First-principles data

When Co$_{3}$PdGeSi$_{3}$ (#6) is calculated with GGA-PBEsol, the mean distance from the Co site to its 10 nearest neighbours is 2.517 Å.